| Compound | Space group | System | Method | Remark | Result |
|---|---|---|---|---|---|
| HF-exposed a-HfO2 (initially 6.7 OH/nm²), HF uptake 0.8 nm⁻² | - | 1.20 nm² slab cell | r2SCAN+rVV10 | a rebuilt layer, which a real surface needn't reach; one patch of a glass that a learned potential made | vacuum level offset between the modified and unmodified surfaces (modified minus unmodified), referenced to the bulk-like region of the slab -0.16 eV |
| gaseous GaBr3(PMe3) | - | name: tribromo(trimethylphosphine)gallium | binary-encounter-Bethe (BEB) theory on Hartree-Fock orbitals with an ωB97M-V threshold | not checked against measurements | σ_ion (total, electron impact, 70 eV) 25.8 Å²; σ_ion (total, electron impact, 100 eV) 24.6 Å²; σ_ion (total, electron impact, 200 eV) 19.0 Å²; σ_ion (total, electron impact, 500 eV) 11.0 Å²; σ_ion (total, electron impact, 1000 eV) 6.67 Å² |
| LiAl | Fd-3m | randomly placed Li vacancies, 6.2 per 100 lattice sites, or 12% of the Li sites, atoms at rest, averaged over directions | r2SCAN + Kubo-Greenwood on PBEsol geometries | not checked against measurements; the extrapolation to zero broadening is over 20% unsure; the cells have too few levels near the Fermi level for a sure extrapolation; unreliable and perhaps mostly an artifact, as the method gives even the perfect crystal a sizable resistivity | ρ_0 12.0 micro-ohm cm; residual electrical resistivity normalized by defect concentration 1.9 μΩ cm per % of sites |
| the gas-phase reaction Lu(OMe)3 → Lu(OMe)2 + OMe | - | - | a collision-limit estimate on CCSD(T)//PBE0-D3(BJ) | not checked against measurements | log10 of the upper limit to the high-pressure-limit rate constant (s⁻¹) at 200 °C -31.8; log10 of the upper limit to the high-pressure-limit rate constant (s⁻¹) at 300 °C -23.2; log10 of the upper limit to the high-pressure-limit rate constant (s⁻¹) at 400 °C -17.1 |
| F in place of one Si atom 5.1 Å below the Si-terminated C49-TiSi2(021) surface | - | axes a < c < b | r2SCAN+rVV10 on rescaled rev-vdW-DF2 geometries | the same calculation in rev-vdW-DF2 missed its lab check on pure metals; the real surface would probably be partly covered by its own adatoms | substitution energy of F for Si (F referenced to gas-phase HF minus ½ H2, Si to solid Si) 2.08 eV |
| amorphous phase of In-Ga-Zn-O with 2:1:3 cation stoichiometry | - | O atom (bonded to 1 In, 1 Ga and 2 Zn; 3.00 Å from the defect) at an O vacancy (charge 0; the missing O was bonded to 2 In, 1 Ga and 1 Zn; nearest metals Ga at 1.7 Å, In at 2.1 Å, In at 2.4 Å, Zn at 2.7 Å and Zn at 2.9 Å) | r²SCAN | not checked against measurements; a learned potential made the glass; it may ionize in a larger cell; with the core hole its sign may differ | initial-state O 1s binding energy relative to the average for oxygen in the defect-free film 0.29 eV; initial-state O 1s core-level shift (CLS) from the same atom's binding energy in the pristine structure 0.00 eV |
| Ce-doped m-Hf0.5Zr0.5O2 (P21/c), 6.25 cat% Ce | - | 0% biaxial strain relative to the polar phase's (001) plane, lowest-energy orientation for this phase, one Hf15Zr15Ce2O64 SQS cell | r2SCAN+rVV10 | - | lattice angle β 98.5 deg; V/N_cation 34.88 Å3; (σ_xx + σ_yy)/2 with z along the plane normal, tensile positive -0.9 GPa |
| Mo (110), bare | - | reaction MoCl5 → MoCl4* + Cl* at a full inhibitor layer of hexanethiol (bound by HexSH → C6H13* + S* + ½ H2; 2.6 per nm²), cell footprint 1.54 nm², gas pressure set to 10 Pa | transition-state theory on r2SCAN+rVV10 | not checked against measurements; an upper limit; other bonds change too; the adsorbed precursor is ionized, so this holds only at about one per cell; the inhibitors move aside, over an unknown barrier; with estimated vibrations | log10 of the net turnover frequency in s⁻¹ at 250 °C, neglecting competing reactions 4.1; log10 of the net turnover frequency in s⁻¹ at 400 °C, neglecting competing reactions 4.1; log10 of the net turnover frequency in s⁻¹ at 550 °C, neglecting competing reactions 3.9 |